Computed values

Compound & Space group & System & Theory & Result \\
\hline
Rb2HgAsI6 & Fm-3m & (111) surface & r2SCAN+rVV10 & E$_{surf}$ 0.1 J/m^2 \\
CrUO$_{4}$(111) surface & Pbcn & - & r²SCAN & E$_{surf}$ 1.2 J/m^2 \\
La$_{4}$In$_{2}$O & I4/mmm & - & r²SCAN & net magnetization 0.0 μB/atom \\
Tb$_{2}$O$_{2}$Te & I4/mmm & - & r²SCAN & mass per unit volume 8.20 g/cc; E$_{compound}$ − E$_{competing}$ phases -138 meV atom⁻¹ \\
PtBiSb(100) surface & P2$_{1}$3 & - & r²SCAN & WF 4.5 eV \\
LiCdBO$_{3}$ & P-1 & - & r2SCANh & net magnetization 0.0 μB/atom \\
ordered HgSe$_{0.5}$S$_{0.5}$(001) surface & P-4m2 & - & r²SCAN & E$_{surf}$ 0.2 J/m^2 \\
AlSiCN & P3m1 & - & a photodiode's simulation (drift-diffusion, with HSE06's gap and AMSET on r2SCAN's bands) & photodetector bandwidth 18.79 GHz; bandwidth × quantum efficiency 18.79 GHz; saturation photocurrent per unit area 1245.15 A/cm²; photodiode quantum efficiency (QE) at 193 nm 100 % \\
YGa$_{3}$N$_{4}$(31-3) surface & Cm & - & r²SCAN & E$_{surf}$ 1.2 J/m^2 \\
W$_{3}$Al & Pm-3n & - & r²SCAN & mass per unit volume 15.66 g/cc; E$_{compound}$ − E$_{competing}$ phases -13 meV atom⁻¹; E$_{coh}$ per atom 6.97 eV per atom; total DOS at the Fermi energy 0.39 per eV per atom \\
Pb$_{3}$MoO$_{6}$ & C2/c & - & HSE06 & calculated E$_{g}$^dir 3.15 eV \\
CdAsP & I2$_{1}$2$_{1}$2$_{1}$ & - & r2SCAN+rVV10 & mass per unit volume 5.17 g/cc; E$_{compound}$ − E$_{competing}$ phases 24 meV atom⁻¹; E$_{coh}$ per atom 2.78 eV per atom \\